First-principles data

Q: What does rev-vdW-DF2 give for tantalum diselenide (TaSe2) in P-6m2, hexagonal (+5.4% shear strain between [1-100] and [0001])?
A: The mean density of states in a window of roughly ±0.4 eV centred on E_F is 0.680 states/eV per atom, the E_strain is 0.487 meV/atom and the shearing stress (τ) is -0.316 GPa.

Q: What does GGA-PBEsol give for V3CP in Cmcm, orthorhombic (+1% biaxial strain in the (001) plane)?
A: The calculated bandgap is 0.0 eV.

Task: estimate the DFT-LDA result for Sr5BiPO2 in Cm, monoclinic.
Answer: directionally averaged hole effective mass (harmonic mean) 0.971 m₀

Task: estimate the r²SCAN result for CdHgZn4Se6 in P3m1, trigonal.
Answer: E_form -0.7 eV per atom

Task: estimate the r²SCAN+rVV10 result for BiSbOS2 in P4/nmm.
Answer: cell volume per atom 21 Å³/atom

Task: estimate the PBEsol+D3(BJ) result for MgZnSe2 in P-6m2.
Answer: cell volume per atom 22 Å³/atom

Task: estimate the WC result for LaYSbBi in R3m, rhombohedral (+1% uniaxial strain along [11-20]).
Answer: mean density of states in a window of roughly ±0.2 eV centred on E_F 0.159 states/eV per atom and mean Fermi speed 5.882 10⁵ m/s

Q: What does MACE-MPA-0 (machine-learned potential) give for Mg2SnS4 in P-3m1, trigonal?
A: The elastic stiffness coefficient c44 is 21.11 GPa, the ν_H is 0.298, the polycrystalline longitudinal sound velocity is 4.982 km/s, the transverse acoustic velocity v_T in polycrystalline form is 2.671 km/s and the Θ_D (elastic) is 315.6 K.